Computed values

| Formula | Case | Method | Remark | Interfacial Ga–B contact density (Ga in the film, B in the electrode) [per nm²] | min. contact length (film Ga to electrode B) [Å] | Mean interfacial bond length between film Ga and electrode B [Å] |
|---|---|---|---|---|---|---|
| a shorted capacitor of wurtzite GaN (0001) between B-ended TiB2(0001) electrodes | 8 cation planes thick, AlB2-type TiB2 strained to fit the film, abrupt single-domain model, at the interface that the polarization points toward | r2SCAN+rVV10 | not checked against measurements; the electrode is strained by up to 5.2% | 11.4 | 2.19 | 2.19 |